Computed values

formula; symmetry; case; method; substitution energy [eV]
Ba3LaAs2; C2/m; Pb substituting for As, 1 in 10; PET-OMat-S (machine-learned potential); 1.23